First-principles data

Task: estimate the r²SCAN result for Li6NBr3 (Fm-3m, #225).
Answer: ρ_calc 2.73 g/cm³

Q: What does HSE06 give for Ca2Ag3Cl8 (C2/m, #12)?
A: The calculated minimum vertical gap between the valence and conduction bands is 0.65 eV.

Task: estimate the r2SCAN+U result for MgFeP2O7 (P-1, #2).
Answer: magnesium electric field gradient (Vzz) -1.56 ×10²¹ V/m², ηQ(Mg) 0.97, modulus of the magnesium nuclear quadrupole coupling e²Qq/h 7.52 MHz, highest-frequency Mg NQR line 2.00 MHz, iron electric field gradient (Vzz) 11.7 ×10²¹ V/m² and ηQ(Fe) 0.65

Q: What does r2SCAN+rVV10 give for K2Zr7Cl18 (P-1, #2)?
A: The net spin moment is 0.00 μB/atom.

Task: estimate the r²SCAN result for PtCuSi (Pnma, #62).
Answer: perceptual lightness L* 76, color coordinate a* 2, CIE 1976 b* coordinate 2 and C* 2

Task: estimate the HSE06 result for CsDyMnS3 (Cmcm, #63) (remark: 4f levels left out).
Answer: calculated minimum vertical gap between the valence and conduction bands 3.17 eV

Q: What does r²SCAN give for Sr3Ce2ThN6 (C2/m, #12)?
A: The hull distance is 3 meV atom⁻¹, the E_coh per atom is 5.44 eV/atom, the ρ_calc is 6.78 g/cm³ and the formation energy per atom including spin-orbit coupling is -1.446 eV/atom.

Q: What does r²SCAN give for AuIn8Bi2 (C2/m)?
A: The Re(ε) at 633 nm is -22 and the ε″(633 nm) is 25.

Task: estimate the HSE06 result for CsLi2AcBi2 (P-3m1, #164).
Answer: calculated E_gap 1.11 eV

Task: estimate the r2SCAN+U+rVV10 result for KCuMnCl6 (C2).
Answer: Curie–Weiss temperature 18 K

Q: What does r²SCAN give for Ca2IrAuC (P4/mmm, #123)?
A: The calculated E_gap is 0.00 eV.

Task: estimate the r²SCAN result for YAuGa2 (Cmcm, #63).
Answer: density of states at the Fermi level 0.34 per eV per atom

Task: estimate the r²SCAN result for V4FeRh (P4/mmm).
Answer: ΔHf -0.21 eV/atom

Q: What does r²SCAN give for KNaPrTaO5 (P4/nmm, #129)?
A: The 3p orbital population per K atom (occupied states) is 6.0, the potassium 3p band centre (filled states only, valence band top at zero) is -12.67 eV, the 5d orbital population per Pr atom (occupied states) is 1.2, the praseodymium 5d band centre (filled states only, valence band top at zero) is -2.57 eV, the 5d orbital population per Ta atom (occupied states) is 2.5 and the tantalum 5d band centre (filled states only, valence band top at zero) is -3.27 eV.

Q: What does r²SCAN give for Sc8Fe2Rh (C2/m)?
A: The V/N is 20.5 Å3/atom.

Task: estimate the r²SCAN result for Hf3ZrC2S2 (P3m1, #156).
Answer: stiffness matrix element C11 331 GPa, stiffness matrix element C12 90.6 GPa, stiffness matrix element C13 109 GPa, stiffness matrix element C33 347 GPa, stiffness matrix element C44 148 GPa and stiffness matrix element C14 -1.1 GPa

Q: What does r2SCAN+rVV10 give for Sr2Pd4Bi3Sb (P-4m2, #115)?
A: The Re(ε) at 633 nm is -6.5 and the ε″(633 nm) is 8.0.

Task: estimate the HSE06 result for Sr2AuF6 (Cmce, #64).
Answer: calculated E_gap 3.07 eV

Task: estimate the r2SCAN+rVV10 result for Cs2MoO2S2 (P2_1/c, #14).
Answer: molybdenum electric field gradient (Vzz) -4.52 ×10²¹ V/m², ηQ(Mo) 0.97, modulus of the molybdenum nuclear quadrupole coupling e²Qq/h 2.41 MHz and highest-frequency Mo NQR line 0.639 MHz

Q: What does r²SCAN give for CuMnCr4S8 (F-43m)?
A: The optical absorption per unit volume of a small spherical particle in water between 400 and 700 nm is 9.0 μm²/μm³ and the optical absorption per unit volume of a small spherical particle in water between 700 and 1350 nm is 2.2 μm²/μm³.

Q: What does r²SCAN give for YWN3 (Pmc2_1, #26)?
A: The ΔHf is -1.19 eV/atom.

Task: estimate the r²SCAN result for YCu6O8Cl (Fm-3m, #225).
Answer: partial DOS of Y 4d states at EF per eV and Y atom 0.009, partial DOS of Cu 3d states at EF per eV and Cu atom 0.12, partial DOS of Cl 3p states at EF per eV and Cl atom 0.015 and partial DOS of O 2p states at EF per eV and O atom 0.11

Task: estimate the r²SCAN result for InNbS2 (P6_3/mmc, #194).
Answer: indium electric field gradient (Vzz) 8.23 ×10²¹ V/m², ηQ(In) 0.00, modulus of the indium nuclear quadrupole coupling e²Qq/h 154 MHz, highest-frequency In NQR line 25.6 MHz, niobium electric field gradient (Vzz) -3.51 ×10²¹ V/m² and ηQ(Nb) 0.00

Q: What does r²SCAN give for Zr2Ti4Co3N3 (C2/c, #15)?
A: The partial DOS of Zr 4d states at EF per eV and Zr atom is 0.56, the partial DOS of Ti 3d states at EF per eV and Ti atom is 0.53, the partial DOS of Co 3d states at EF per eV and Co atom is 0.58 and the partial DOS of N 2p states at EF per eV and N atom is 0.064.

Q: What does r²SCAN give for Rb2NiNp3O12 (R-3m)?
A: The separation of the two highest valence bands in the VBM spin channel is 0.37 eV and the E_VBM − E_VBM(opposite spin) is 0.21 eV.

Q: What does r²SCAN give for YFe3Al9 (C2/m, #12)?
A: The G is 84.6 GPa, the E-modulus is 203 GPa, the Poisson's ratio is 0.20, the ρ_calc is 4.24 g/cm³, the inverse volume compressibility is 111 GPa and the universal anisotropic index is 0.11.

Q: What does r²SCAN give for Ba2MgIn (Fm-3m, #225)?
A: The partial DOS of Ba 5d states at EF per eV and Ba atom is 0.69, the partial DOS of In 5s states at EF per eV and In atom is 0.038 and the partial DOS of In 5p states at EF per eV and In atom is 1.80.

Task: estimate the HSE06 result for C7H12N2O3 (P-1).
Answer: calculated minimum vertical gap between the valence and conduction bands 5.66 eV and calculated Eg^SOC 5.66 eV

Q: What does HSE06 give for C2H3CuN4 (P2_1/c, #14)?
A: The calculated E_gap is 3.84 eV.

Q: What does r2SCAN shifted to the HSE06 gap give for Ba2Cu4USe6 (P2_1/c, #14)?
A: The calculated absorption edge offset above Eg is 0.20 eV, the energy at which direct absorption first reaches 10 per micrometre is 2.88 eV, the α at 589 nm (direct transitions only) is 0.23 per μm and the ideal PCE at 0.5 μm absorber thickness (direct transitions only) is 17.6 %.

Q: What does r²SCAN give for Hf3NbRu2 (P4/mmm, #123)?
A: The R(450 nm) is 47 %, the R(550 nm) is 56 %, the R(633 nm) is 58 % and the R(650 nm) is 58 %.

Q: What does r2SCAN+rVV10 give for BaIn2As2 (P2_1/m, #11)?
A: The 5p orbital population per Ba atom (occupied states) is 6.0, the barium 5p band centre (filled states only, valence band top at zero) is -13.89 eV, the 5s orbital population per In atom (occupied states) is 1.1, the indium 5s band centre (filled states only, valence band top at zero) is -5.78 eV, the 5p orbital population per In atom (occupied states) is 1.8 and the 4s orbital population per As atom (occupied states) is 1.6.